Simulation summary

La3SnO (space group Pm-3m), +0.8% biaxial strain in the (001) plane; LDA; lowest zone-center optical phonon frequency (negative if imaginary): 92.27 1/cm
orthorhombic SrCaZnGa (space group No. 38); HSE06; D(E) averaged from about 0.2 eV below to about 0.2 eV above E_F: 0.588 states/eV per atom; average band velocity magnitude at E_F: 4.660 10⁵ m/s
tetragonal BeGa₂SiN₄ (space group No. 121); PET-OMAD-S (machine-learned potential); lowest zone-center optical phonon frequency (negative if imaginary): 212.9 1/cm; κ_l,avg (300 K): 84.10 W m⁻¹ K⁻¹; κ_lat ⊥ c at 300 K: 87.90 W m⁻¹ K⁻¹; κ_L along the c axis at 300 K: 76.50 W m⁻¹ K⁻¹; mean phonon thermal conductivity κ_ph at 300 K, excluding phonon-isotope scattering: 91.67 W m⁻¹ K⁻¹
Gd3GaO (space group Pm-3m), -3.6% uniaxial strain along [001]; MACE-MPA-0 (machine-learned potential) (remark: not the ground state); E(ε) − E(0): 12.29 meV atom⁻¹; stress along the uniaxial loading direction (positive for tension): -5.092 GPa